DFT results

- zinc-blende ZnS (F-43m), point defect P_i: r²SCAN Bader charge of the P atom (defect charge +3) 0.76 e, Bader charge of the P atom (defect charge +2) 0.54 e, Bader charge of the P atom (defect charge +1) 0.24 e, Bader charge of the P atom (defect charge 0) -0.05 e, Bader charge of the P atom (defect charge -1) -0.31 e